{"compound": "diamond-cubic Ge", "system": "C_Ge-N_Ge pair, net spin 1 μB at charge 0 and 0 μB at charge -1", "method": "HSE06 hybrid DFT", "remark": "such values missed their lab check", "relaxation energy (charge 0, from the geometry of charge -1) [eV]": 0.12, "Huang Rhys factor (charge 0, from the geometry of charge -1)": 5.9, "effective phonon energy (charge 0, along the 0/-1 configuration coordinate) [meV]": 21, "relaxation energy (charge -1, from the geometry of charge 0) [eV]": 0.12, "Huang Rhys factor (charge -1, from the geometry of charge 0)": 5.9, "effective phonon energy (charge -1, along the 0/-1 configuration coordinate) [meV]": 21}